{"compound": "IrRh2Co4(100) slab", "space_group": "#12", "system": "4.2 Å film", "method": "MACE-MPA-0 (machine-learned potential)", "surface energy γ [J/m^2]": 2.1}
{"compound": "Pt3Cu8", "space_group": "#12", "method": "DFT (r2SCAN)", "cell length a [Å]": 8.192, "b lattice parameter [Å]": 3.716, "lattice parameter c [Å]": 9.469}
{"compound": "YNi2CuGa4(11-20) slab", "space_group": "#166", "system": "8.1 Å film", "method": "DFT (LDA)", "work function Φ [eV]": 4.4}
{"compound": "hexagonal GeO2", "system": "Mn_{Ge} defect, 1 in 9", "method": "DFT-PBEsol", "substitutional energy [eV]": 1.4}
{"compound": "Zr6CoSe2", "space_group": "#157", "system": "neutral V_{Zr} defect (14-fold site), 27-atom cell", "method": "DFT (r2SCAN)", "remark": "doubtful: the result may have an error that comes from the set-up or the analysis", "mean radial shift ⟨Δr⟩ of the defect's first neighbours (negative if inward) [Å]": -0.147}
{"compound": "Sc4HfAl2(0001) slab", "space_group": "#166", "system": "7.3 Å film", "method": "r2SCAN+SOC", "near-Fermi-level density of states (DOS, window half-width ≈ 0.2 eV) [states/eV per atom]": 1.476}
{"compound": "1T-PdSe2", "system": "neutral Pd_{Se} defect, 27-atom cell", "method": "DFT (r2SCAN)", "near-Fermi-level density of states (DOS, window half-width ≈ 0.4 eV) [states/eV per atom]": 0.377}
{"compound": "NiAl6(10-11) slab", "space_group": "#148", "system": "13.8 Å film", "method": "mTASK", "near-Fermi-level density of states (DOS, window half-width ≈ 0.2 eV) [states/eV per atom]": 0.323}
{"compound": "SbAt3", "space_group": "#148", "method": "HSE03", "calculated lowest direct bandgap [eV]": 1.789, "hole eff. mass (directional harmonic avg.) [m_0]": 0.706}
{"compound": "AuCuZn2", "space_group": "Pmmn", "system": "(100) surface, 6.6 Å film", "method": "hybrid DFT (HSE06)", "work function Φ [eV]": 4.6}
{"compound": "rhombohedral perovskite LaGaO3", "system": "Ti_{Ga} defect, 12.5% Ti", "method": "TASK", "net magnetic moment of the simulation cell (spin only) [Bohr magnetons]": 1, "maximum site-projected spin moment [Bohr magnetons]": 0.848}
{"compound": "Ti3VC2Sb2", "space_group": "#156", "method": "DFT-PBEsol", "near-Fermi-level density of states (DOS, window half-width ≈ 0.2 eV) [states/eV per atom]": 0.508, "modulus of rigidity (Hill average) [GPa]": 80.17, "modulus of elasticity (Hill average) [GPa]": 205.5, "stiffness matrix element C11 [GPa]": 250.4, "stiffness matrix element C12 [GPa]": 136.7, "stiffness matrix element C13 [GPa]": 93.10}
{"compound": "Pd2Sn", "space_group": "#189", "system": "neutral V_{Pd} defect (13-fold site), 27-atom cell, Sn-rich", "method": "DFT-PBEsol", "energy of formation [eV]": 0.4}
{"compound": "CuSnBi", "space_group": "#216", "system": "neutral Bi_{Sn} defect, 24-atom cell", "method": "r2SCAN+rVV10", "calculated E_gap (HOMO-LUMO) [eV]": 0.000}
{"compound": "Zr8Si(001) slab", "space_group": "#139", "system": "4.2 Å film", "method": "DFT (r2SCAN)", "mean nearest-neighbor separation [Å]": 2.853, "slab thickness between the outermost nuclei [Å]": 2.096, "shortest interatomic distance [Å]": 2.762}
{"compound": "Hf3Zr3C2P2", "space_group": "#8", "method": "r2SCAN-L", "remark": "doubtful: it includes the strain energy of another functional's geometry", "heat of formation [eV per atom]": -1.1}
{"compound": "Al4PAs2Sb(100) slab", "space_group": "#121", "system": "11.5 Å film", "method": "SG4", "conduction band minimum below the vacuum level [eV]": 4.7}
{"compound": "Ti2Ru3Ga(101) slab", "space_group": "#123", "system": "11.5 Å film", "method": "hybrid DFT (HSE06)", "work function Φ [eV]": 3.7}
{"compound": "Ti8In(001) slab", "space_group": "#139", "system": "3.9 Å film", "method": "DFT (r2SCAN)", "near-Fermi-level density of states (DOS, window half-width ≈ 0.2 eV) [states/eV per atom]": 0.978}
{"compound": "CoAl2", "space_group": "P4/mmm", "system": "neutral Al interstitial, 24-atom cell", "method": "DFT (r2SCAN)", "near-Fermi-level density of states (DOS, window half-width ≈ 0.4 eV) [states/eV per atom]": 0.457}
{"compound": "Hf2Ru(110) slab", "space_group": "#123", "system": "4.5 Å film", "method": "DFT (r2SCAN)", "work function Φ [eV]": 3.9}
{"compound": "CaMgBi", "system": "(100) slab, about 9 Å thick (on the ordered crystal's own axes)", "method": "rMS-RPBEl", "work function Φ [eV]": 3.5}
{"compound": "TiSiGe(001) slab", "space_group": "#13", "system": "8.4 Å film", "method": "DFT-PBEsol", "near-Fermi-level density of states (DOS, window half-width ≈ 0.2 eV) [states/eV per atom]": 0.693}
{"compound": "RhSi2", "space_group": "#12", "system": "Ni_{Rh} defect, 1 in 12", "method": "SevenNet-l3i5 (machine-learned potential)", "substitutional energy [eV]": 0.7}